When the (101) surface of Sc2Cu2Bi (space group P4/mbm, no. 127) (10.0 Å thick) is calculated with vdW-DF3-opt2, the workfunction is 3.6 eV.
When the (100) surface of Ir3RhAl4 (space group I4/mmm, no. 139) (4.2 Å thick) is calculated with HSE12, the workfunction is 5.0 eV.
We ran PBEsol on a film with its surfaces parallel to the (11-20) planes of TbB2 (about 8 Å thick, with scandium in place of the outermost terbium) and found that its workfunction is 3.7 eV.
We ran PBEsol on a film with its surfaces parallel to the (110) planes of Co4Cu (~12 Å slab cut parallel to {210} of the cubic parent structure, with Ru occupying the outermost Co sites) and found that its workfunction is 4.5 eV.
When the (10-11) surface of TiIr3 (space group P6_3/mmc, no. 194) (9.6 Å thick) is calculated with LDA, the workfunction is 4.8 eV.
When the (110) surface of MgHf2Zr (space group P4mm, no. 99) (8.8 Å thick) is calculated with PBEsol, the workfunction is 3.8 eV.
We ran r2SCAN on the (110) surface of ScPd (space group Cmcm, no. 63) (9.4 Å thick) and found that its workfunction is 2.7 eV.
We ran r²SCAN+SOC on the (110) surface of Ca2LaCu (space group P4mm, no. 99) (7.6 Å thick) and found that its workfunction is 2.8 eV.